With HSE06, we obtain for the point defect Co_La in A-La2O3 (charge +1, spin 5/2, about C3v symmetry, nucleus: Co with 4 O at 1.79 to 1.84 Å, part of the defect and with the most spin) (remark: not checked against measurements) a CQ(⁵⁹Co) of 72.1 MHz and an asymmetry parameter η of 0.00.
Calculations on the point defect Co_Sn in rutile SnO2 (charge +1, spin 1, about C2v symmetry, nucleus: Co with 6 O at 1.81 to 1.99 Å, part of the defect and with the most spin) with PBEsol on HSE06 geometries (remark: not checked against measurements; the ground state is unsure; another electronic state than HSE06's; not a gapped ground state in this method) yield a CQ(⁵⁹Co) of -56.4 MHz.